MgWRh2 in P4/mmm, (110) surface, 8.1 Å film; HSE06 hybrid DFT; WF 4.63 eV